DFT results

## NbVF6 [R-3]
r²SCAN+U results
volume per atom: 14.3 Å^3/atom

## La3Ni2B2N3 [I4/mmm]
r2SCAN meta-GGA results
crystal density: 7.06 g/cc
energy above the lowest-energy combination of other phases: 11 meV/atom
energy of cohesion: 5.93 eV atom⁻¹
DOS at the Fermi level: 0.35 per eV per atom
lab value: density 6.942 g/cm³ (tetragonal, calculated from X-ray cell)

## K2MnMo2O8 [P1]
r²SCAN+U results
ΔHf: -2.10 eV atom⁻¹

## BBO (BaB2O4) [P21/c]
r2SCAN meta-GGA results
ΔHf: -2.89 eV atom⁻¹